First-principles data

formula & system & functional & distance from central Re to ligand O [Å] & rhenium–chlorine distance [Å] & Cl–Re–O angle [degrees] & O–Re–O angle [degrees] \\
\hline
gaseous ReO3Cl & name: chlorotrioxorhenium & ωB97X-D3(BJ) & 1.686 & 2.230 & 109 & 110 \\